Calculated properties

Formula  Space group  System  Functional  Remark  Result
gas-phase dissociation Et2O → CH3CHOCH2CH3 + H  -  parent molecule: diethyl ether  ωB97M-V//ωB97X-D3(BJ)  not checked against measurements  dissociation energy at 0 K 3.98 eV
V_O+2H complex in a-InZnO (In:Zn = 1:2)  -  -  HSE06 (relaxed in HSE06)  a learned potential made the glass; not checked against measurements; a larger cell would probably lower r2SCAN's barrier at some sites  site-to-site standard deviation of the minimum single-hop activation energy for 2 M–H → H2 (q = 0) 0.26 eV; standard deviation over sites of the lowest single-jump migration barrier (two metal–H to one metal–H plus OH, charge 0) 0.34 eV
amorphous oxide with a metal composition of In:Ga:Zn = 10:1:1  -  In atom (with a share of the trapped electrons; neighbours O at 2.13, 2.15, 2.18 and 2.59 Å; nearest metal In at 2.91 Å; 4.44 Å from the defect) at interstitial H (charge -1; as a hydroxyl; nearest metals Ga at 2.4 Å, In at 2.4 Å, Zn at 2.6 Å, In at 2.8 Å and In at 3.1 Å)  r²SCAN ΔSCF  not checked against measurements; a learned potential made the glass; metals trap two of the electrons, and in HSE06 such forms are almost never as stable as charge +1; includes a lasting rearrangement of the glass; without the cell's charged background, about 0.2 eV higher per unit of positive charge  E_B(In 3d) − ⟨E_B(In 3d, defect-free film)⟩ -0.20 eV
bare W(110)  -  ordered monolayer of the phosphonic acid C6H7O3P (R-PO(OH)2 → RPO3* + H2, R = phenyl)  rev-vdW-DF2  this kind of calculation missed its lab check  most stable coverage by energy per molecule (among 3.54, 4.04 and 4.72) 4.04 molecules/nm²
monoclinic HfO2  P21/c  Ag on Hf's site, in its lowest form at each charge  DD-r²SCAN  not checked against measurements  ΔV_rel (q = -2, E_F = E_V) 7.6 Å^3; relaxation volume in charge state -2 with the Fermi level at the conduction band minimum 5.1 Å^3
A-type La2O3  -  F replacing O, charge 0, spin 1/2, on the O site with 6 La at a mean 2.73 Å, about C3v symmetry, nucleus: F with 6 La at 2.79 to 2.84 Å and 6 O at 3.08 to 3.11 Å, part of the defect, 5.04 Å from the atom with the most spin  hybrid DFT (HSE06)  this charge is never the stable one; the defect's images may have set the spin's place; in a test radical the isotropic part was over 25% off the all-electron value  smallest-magnitude ¹⁹F HFC tensor principal component -3.21 MHz; principal fluorine-19 hyperfine coupling of intermediate magnitude -3.21 MHz; principal value of A(¹⁹F) with the largest magnitude 7.98 MHz; A_FC^core(¹⁹F) -0.90 MHz
unsupported 3-cation-layer (011) slab cleaved from ferroelectric o-Hf0.5Zr0.5O2 (Pca21)  -  polar axis c, Hf and Zr in alternate planes, bare, faces named by its polarization as cut  r²SCAN+rVV10  not checked against measurements; the film left that phase as it relaxed, and what it became depends on the search  mean cation–O bond length for 2-coordinate O on the negatively polarized surface 1.97 Å; mean Bader charge on O atoms coordinated to 2 cations on the negatively poled surface -1.22 e; mean cation–O bond length for 3-coordinate O on the negatively polarized surface 2.11 Å; mean Bader charge on O atoms coordinated to 3 cations on the negatively poled surface -1.34 e
RuAl  Pm-3m, cubic  isolated [110] wire in vacuum, 1.2 nm in diameter,, 36 atoms per repeat, as Al18Ru18  PBEsol on rescaled r²SCAN geometries  this method missed its lab check on elements' work functions  work function 4.35 eV
gas-phase dissociative ionization e⁻ + PH(OMe) → PH⁺ + OCH3 + 2 e⁻  -  -  CCSD(T)//ωB97X-D3(BJ)  not checked against measurements  thermochemical threshold E_th(0 K) 13.45 eV
isolated ZnO(11-20) slab of 5 cation planes built from the P6_3mc wurtzite phase  -  bare  r²SCAN+rVV10  not checked against measurements  interlayer separation Δz between cation planes 1 and 2 (plane 1 at the surface, two-face average) 1.354 Å; interlayer separation Δz between cation planes 2 and 3 (plane 1 at the surface, two-face average) 1.656 Å
La_Hf substitutional defect in the W(110)/m-HfO2(010)/W(110) heterostructure  -  2.6 Å from the electrode's outer plane at interface 1, at a site bonded to 5 O, 9.4×10¹³ per cm²  DFT (r2SCAN)  one site in one model  number of electrons the electrode gains from the defect, from Bader analysis -0.34; closest-neighbor bond length of the La atom, to O 2.23 Å; net atomic charge of La from Bader analysis 1.94 e
corner-site Si–N bond hydrolysis of Si(OH)-NH in the Si4(NH)6 cage (cluster representing silicon nitride, H substituents on the other corners, water as solvent, H3PO4 as promoter)  -  3 further explicit waters, etchant at 1 mol/L, associative path  ωB97M-V/C-PCM//B3LYP-D4  this method missed its lab check  free energy of adduct intermediate IM3 with respect to the isolated reactants at 25 °C -8.2 kJ mol⁻¹; Gibbs free energy of the fourth transition state (2 H transfers) relative to the separated reactants at 25 °C -2.2 kJ mol⁻¹; ΔG(separated reactants → adduct Int4) at 25 °C -24.9 kJ mol⁻¹; relative Gibbs energy of intermediate 5 (adduct, 25 °C, separated reactants = 0) -6.7 kJ mol⁻¹; ΔG of the product complex vs. separated reactants (25 °C) -98.4 kJ mol⁻¹